carborundum (SiC) in F-43m, oxygen on a silicon site at a coherent twin boundary (CTB) on (111), a rotation twin, charge 0
functional: DFT (r2SCAN)
remark: not checked against measurements; the reference site may not be converged
segregation energy at the site closest to the fault plane (negative = bound): -0.001 eV
change in fault energy per 1% of sites, estimated for a dilute random solid solution: 1.1 mJ/m²

Cu in Fm-3m, Nb on Cu's site at the top of the slip by 1/6[11-2] on (111)
functional: RPBE on r2SCAN geometries
remark: not checked against measurements
segregation energy at the site closest to the fault plane (negative = bound): -0.036 eV

elemental ruthenium (Ru) in P6_3/mmc, Zn solute atom at an Ru lattice site near the I2 SF on (0001)
functional: PBEsol on r2SCAN geometries
remark: not checked against measurements; the reference site may not be converged
segregation energy at the site closest to the fault plane (negative = bound): -0.449 eV

one tantalum atom incorporated on the silicon sublattice of CoSi at 3.0 Å below the Co/Si-terminated (100) face
functional: rev-vdW-DF2
remark: this method missed its lab check on pure metals
solute segregation energy (zero at the corresponding site 4.4 Å deep, negative where this site is more stable): -0.08 eV

GaN in P63mc, Sb on Ga's site at the extrinsic stacking fault on (0001), charge 0
functional: DFT (r2SCAN)
remark: not checked against measurements; a lower structure may be missing
segregation energy at the site closest to the fault plane (negative = bound): -0.058 eV
E_seg at the most stable site near the fault, negative for binding: -0.072 eV
change in fault energy per 1% of sites, estimated for a dilute random solid solution: -2.0 mJ/m²